{"compound": "the gas-phase reaction B(NEtMe)3 → B(NHMe)(NEtMe)2 + C2H4", "method": "ωB97M(2)//PBE0-D3(BJ)", "remark": "not checked against measurements", "one-step activation enthalpy at 298 K [kJ/mol]": 291.0}
{"compound": "Mn on Hf's site in free-standing monolayer 1T-HfS2", "method": "r2SCAN+rVV10", "remark": "such values missed their lab check", "ε(2+/0) − E_v [eV]": -0.54, "E_c − ε(2+/0) [eV]": 2.17, "charge-state transition energy E(+2/0) on the absolute vacuum scale [eV]": -7.25}
{"compound": "hydroxylated bixbyite Y2O3(111), with 3.1 bridging OH per nm², after adsorbing 4.1 HF per nm²", "system": "1.94 nm² cell", "method": "HSE06//r2SCAN+rVV10", "vacuum-level shift ΔE_vac from the unmodified surface, with the slab-interior potential as reference [eV]": -0.15}
{"compound": "unpassivated MgO(100) surface", "system": "etch step SF4(g) → F (on 1 Mg) + SF3 (on 2 Mg and 1 O) (SF4 breaking its S-F bond), 1.41 nm² surface cell", "method": "r2SCAN+rVV10", "remark": "the saddle covers only a later part of the step", "μ_⊥(TS) − μ_⊥(initial surface) per cell, positive toward the vacuum [e Å]": -0.75}
{"compound": "aqueous conversion of [Hf(CO3)(OH)2(H2O)3] (pentagonal bipyramidal, singlet, ligand bound by 2 O) to [Hf(HCO3)(OH)3(H2O)2] (octahedral, singlet, ligand bound by 1 O, protonated at O)", "system": "balanced by liquid water; ligand, in any protonation state: carbonate", "method": "PBE0-D3(BJ)/SMD//B3LYP-D4 with no outer waters", "remark": "not checked against measurements", "standard Gibbs energy change at 25 °C [kJ/mol]": -7.0}
{"compound": "low-density amorphous structure of InGaZnO₄ at 4.75 grams per cubic centimetre", "system": "O atom (bonded to 2 In and 1 Ga; 3.56 Å from the defect) at interstitial H (charge +1; as a hydroxyl; nearest metals Ga at 2.5 Å, Ga at 2.7 Å, In at 2.8 Å, Ga at 3.3 Å and Ga at 3.9 Å)", "method": "LAK on r2SCAN geometries", "remark": "such values missed their lab check; a learned potential made the glass; includes a lasting rearrangement of the glass", "C_Q(¹⁷O) [MHz]": 5.51}
{"compound": "substitutional O on the N site at the 180° domain wall lying in the (21-30) plane of wurtzite AlN", "system": "IDB* with kinks every 2½ cells, wall stepping by motion of these kinks, +4% biaxial strain perpendicular to the polar axis, charge state +1, one defect per 83 Å² of wall area", "method": "HSE06 on r2SCAN+rVV10 geometries", "remark": "not checked against measurements; uncorrected for its images' field, which can attract the wall", "trapping energy of the defect at the domain wall, positive if attractive [eV]": 0.104, "absolute value of the defect energy difference between the two domains [eV]": 0.000}
{"compound": "single GeS sheet adopting the SnS crystal structure", "system": "+1% isotropic in-plane strain, all dipoles reversed in unison, cell fixed along the path", "method": "r2SCAN+rVV10", "remark": "not checked against measurements", "polarization switching barrier [meV per 4-atom cell]": 619.11}
{"compound": "bare Cu(111)", "system": "reaction [C2H5S]* + Ru(tmm)(CO)3 → [C2H5S]Ru(tmm)(CO)2* + CO (Ru(tmm)(CO)3 = tricarbonyl(trimethylenemethane)ruthenium) at a full inhibitor layer of ethanethiol (bound by EtSH → C2H5S* + ½ H2; 6.1 per nm²), less one molecule per cell,, 1.48 nm² cell, gas at 10 Pa", "method": "transition-state theory on r2SCAN+rVV10", "remark": "not checked against measurements; with estimated vibrations", "Arrhenius activation energy of the gaseous product's desorption step, 250 °C [eV]": 0.14, "log10 of the prefactor of desorption of the gaseous product in s⁻¹ at 250 °C": 14.0, "log10 of the desorption rate constant of the gaseous product in s⁻¹ at 250 °C": 12.6}
{"compound": "CH₂CH₂CH₂CH₂CH₂CH₂CHCH ring adsorbed on Al/Ir-terminated IrAl(110)", "method": "RPBE//rev-vdW-DF2", "remark": "the same calculation in rev-vdW-DF2 missed its lab check", "adsorption energy, with more negative values meaning stronger binding [eV]": -0.38, "formation energy relative to CH₄(g) and H₂(g) [eV]": 7.69}
{"compound": "Si(001)-(2×1):H with rebonded SB steps", "system": "reaction PH3(g) + H* → PH2* + H2(g) (exchange with a surface group; the two bonds swap partners) at a surface Si atom that is rebonded to a step, 4.73 nm² surface cell", "method": "transition-state theory on ωB97M-V//r2SCAN+rVV10 with a CCSD(T) cluster correction", "remark": "not checked against measurements", "log rate (base 10, s⁻¹ per free site) with the gas at 1 Torr as the initial state, at 400 °C": -14.2, "log rate (base 10, s⁻¹ per free site) with the gas at 1 Torr as the initial state, at 600 °C": -10.2, "log rate (base 10, s⁻¹ per free site) with the gas at 1 Torr as the initial state, at 800 °C": -7.6, "log rate (base 10, s⁻¹ per free site) with the gas at 1 Torr as the initial state, at 1000 °C": -5.8, "log10 of the surface reaction rate constant in s⁻¹, starting from the adsorbed state, at 400 °C": -6.8, "log10 of the surface reaction rate constant in s⁻¹, starting from the adsorbed state, at 600 °C": -2.5}
{"compound": "SiOCH, modeled as methylated amorphous SiO₂ with 2.8 Si-CH₃ and 1.4 OH per nm²", "system": "reaction Mo(cht)(CO)3 → Mo(cht)(CO)2* + CO (Mo(cht)(CO)3 = tricarbonyl(cycloheptatriene)molybdenum), lateral cell area 1.45 nm², under 10 Pa of gas", "method": "transition-state theory on ωB97M-V//r2SCAN+rVV10", "remark": "r2SCAN+rVV10 missed its lab check on sticking probabilities; one patch of a glass that a learned potential made; the slab may have a lower form; with estimated vibrations", "Arrhenius activation energy of the surface reaction starting from the adsorbed state at 250 °C [eV]": 1.58, "log10(k/s⁻¹) from the adsorbed state at 250 °C": -2.0, "log10 k_r (reverse reaction, k_r in s⁻¹) at 250 °C": 9.6, "log10 of the reactive sticking coefficient at 250 °C": -13.4}
{"compound": "A15 triniobium aluminide", "method": "r2SCAN+rVV10//rev-vdW-DF2", "heat of formation at 298 K from harmonic phonons [eV/atom]": -0.220}
{"compound": "pair of neutral Kr and Sr atoms in vacuum", "system": "lowest-lying state found, classical elastic scattering, repulsive part of the interaction, vs. relative kinetic energy", "method": "scalar-relativistic PBE0", "remark": "not checked against measurements", "momentum-transfer cross section at 100 eV [Å²]": 5.29, "momentum-transfer cross section at 300 eV [Å²]": 3.06, "momentum-transfer cross section at 1000 eV [Å²]": 1.55, "momentum-transfer cross section at 3000 eV [Å²]": 0.812}
{"compound": "free-standing HfO₂ slab (parent phase: monoclinic P21/c, orientation: (-111), cation layers: 5)", "system": "4 HF adsorbed on each surface per 44 Å² cell", "method": "one-shot HSE06 on r2SCAN+rVV10 orbitals and geometries", "remark": "this method missed its lab check; sensitive to the arrangement of H; the k-mesh can miss a band edge", "ionization energy from the bulk VBM averaged over both surfaces [eV]": 7.39}
{"compound": "TiSi₂ (titanium disilicide)", "space_group": "Cmcm, no. 63", "system": "Ti vacancy", "method": "RPBE + transition-state theory with r2SCAN vibrations", "remark": "the same calculation in r2SCAN missed its lab check on diffusion in compounds; a lower path may exist", "lg D of the migrating defect in the [010] direction (b axis), D in cm² s⁻¹, 300 °C": -50.5}
{"compound": "trigonal LN", "system": "substitutional Ni impurity at the Li site", "method": "DFT-HSE06", "remark": "a charge may not be stable; this method missed its lab check on levels", "emission bandwidth at 300 K for electron capture by a center of charge +2 [eV]": 0.80}
{"compound": "amorphous gallium zinc oxide with an atomic Ga:Zn ratio of 1:2", "system": "Ga atom (bonded to 4 O; 2.87 Å from the defect) at interstitial H (charge -1; as H on metal; nearest metals Ga at 1.6 Å, Zn at 1.8 Å, Zn at 2.8 Å, Ga at 2.9 Å and Ga at 2.9 Å)", "method": "DFT-r2SCAN", "remark": "not checked against measurements; a learned potential made the glass; usually not the lowest form at this charge; without the cell's charged background, about 0.2 eV higher per unit of positive charge; with the core hole its sign may differ", "initial-state ΔBE(Ga 1s) vs. the Ga mean in the defect-free film [eV]": 0.29, "initial-state Ga 1s core-level binding energy shift relative to the same atom in the defect-free structure [eV]": -0.12}
{"compound": "N_O in amorphous In-Ga-Zn-O (In:Ga:Zn = 3:2:1)", "method": "DFT-r2SCAN", "remark": "a learned potential made the glass; not checked against measurements, and a related check on crystals missed", "SD over sites of the energy of incorporation from ½N₂ into an existing oxygen vacancy (charge 0 before, -1 after, Fermi level at the conduction band edge) [eV]": 0.49, "SD over sites of the energy of incorporation from ½N₂ into an existing oxygen vacancy (charge +2 before, -1 after, Fermi level at the conduction band edge) [eV]": 0.67}
{"compound": "a single Mo adatom on one layer of pseudomorphic Ru on Mo(110)", "method": "transition-state theory on RPBE", "remark": "not checked against measurements; the added element's arrangement is assumed; the prefactor is assumed, and may be tenfold off", "site-to-site jump frequency per path along the easiest direction at 25 °C [s⁻¹]": 190, "site-to-site jump frequency per path along the easiest direction at 100 °C [s⁻¹]": 31000, "site-to-site jump frequency per path along the easiest direction at 250 °C [s⁻¹]": 1.1e+07, "site-to-site jump frequency per path along the easiest direction at 400 °C [s⁻¹]": 3.1e+08}
{"compound": "amorphous InGaZnO_x (In/Ga/Zn molar ratio 1/3/6)", "system": "H atom (neighbours Zn at 1.71 Å (which has 4 O), Zn at 1.72 Å (4 O); nearest O at 2.43 and 2.46 Å) with the most spin in its sphere at interstitial H (charge 0; as H on metal; nearest metals Zn at 1.7 Å, Zn at 1.7 Å, Ga at 2.5 Å, Zn at 2.9 Å and In at 3.4 Å)", "method": "LAK on r2SCAN geometries", "remark": "a learned potential made the glass; the structure isn't a minimum in HSE06; this form is never the stable one in HSE06", "s-channel spin population in the atom's projector augmented-wave sphere [electrons]": 0.186}
{"compound": "vanadium on W's site in free-standing monolayer WSe2 (2H) under 2% biaxial compression", "method": "DFT-HSE06", "remark": "such sites, shapes and spins missed their lab check", "total spin moment, charge state +1 [μB]": 0.0, "nearest-neighbor distance of the V atom (to Se) in the +1 charge state [Å]": 2.42, "Bader net charge on vanadium in charge state +1 [e]": 1.28, "total spin moment, charge state 0 [μB]": 1, "nearest-neighbor distance of the V atom (to Se) in the 0 charge state [Å]": 2.43, "Bader net charge on vanadium in charge state 0 [e]": 1.28}
{"compound": "amorphous In-Zn oxide (In:Zn = 1:2)", "system": "interstitial H (charge 0; as H on metal; nearest metals Zn at 1.8 Å, Zn at 1.8 Å, Zn at 1.9 Å, Zn at 2.8 Å and In at 3.2 Å)", "method": "DFT-r2SCAN", "remark": "not checked against measurements; a learned potential made the glass; this form is never the stable one in HSE06", "standard deviation of the full EPR spectrum due to In, Ga and H hyperfine splittings [mT]": 14.4, "standard deviation of the full EPR spectrum due to In, Ga and H hyperfine splittings excluding the largest-contributing nucleus [mT]": 6.0, "spin PR (fraction of the ~160-atom supercell)": 0.061}
{"compound": "loss of one Cl atom from adsorbed Al(CH₃)ClI to the surface, forming Al(CH₃)I* and Cl*, on Al-terminated CuAl₂(001) (θ phase)", "method": "RPBE//rev-vdW-DF2", "remark": "this method puts whole depositions too far uphill", "energy change of the surface reaction, each species adsorbed on its own [eV]": 0.05}